Compound; Theory; Remark; Result
Al0.125Ga0.875As/In0.25Al0.75P on GaAs(001); HSE06 with spin–orbit coupling; -; "electron barrier from the first layer into the second -0.151 eV; hole barrier from the first layer into the second 0.761 eV; calculated first layer's gap 1.439 eV; calculated second layer's gap 2.049 eV"
CdS0.0625Se0.9375/Hg0.4375Mg0.5625Se on GaSb(001); HSE06 with spin–orbit coupling; -; "electron barrier from the first layer into the second 0.047 eV; hole barrier from the first layer into the second 0.062 eV; calculated first layer's gap 1.412 eV; calculated second layer's gap 1.521 eV"
InP/In0.1875Ga0.8125As0.5Sb0.5 on InP(001); HSE06 with spin–orbit coupling; -; "electron barrier from the first layer into the second 0.087 eV; hole barrier from the first layer into the second -0.881 eV; calculated first layer's gap 1.384 eV; calculated second layer's gap 0.589 eV"
PbHfO3/SrHfO3 on SrHfO3(001); a dielectric-dependent hybrid with spin–orbit coupling; this method failed a lab check: barrier for electrons; electron barrier from the first layer into the second 1.600 eV
AlxGa1−xP (x = 0.3125)/GaP interface on a (001) GaP substrate; HSE06 with spin–orbit coupling; -; "electron barrier from the first layer into the second 0.182 eV; hole barrier from the first layer into the second -0.181 eV; calculated first layer's gap 2.218 eV; calculated second layer's gap 2.218 eV"
AlxGa1−xAs (x = 0.125)/InxGa1−xAs (x = 0.0625) interface on a (110) GaAs substrate; HSE06 with spin–orbit coupling; -; "electron barrier from the first layer into the second -0.130 eV; hole barrier from the first layer into the second -0.108 eV; calculated first layer's gap 1.441 eV; calculated second layer's gap 1.203 eV"
GaAs0.5P0.5/Al0.625Ga0.375As on GaAs(001); HSE06 with spin–orbit coupling; -; "electron barrier from the first layer into the second 0.009 eV; hole barrier from the first layer into the second 0.211 eV; calculated first layer's gap 1.734 eV; calculated second layer's gap 1.955 eV"
AlAs0.75P0.25/In0.375Al0.625P on GaAs(001); HSE06 with spin–orbit coupling; -; "electron barrier from the first layer into the second 0.032 eV; hole barrier from the first layer into the second 0.168 eV; calculated first layer's gap 1.941 eV; calculated second layer's gap 2.141 eV"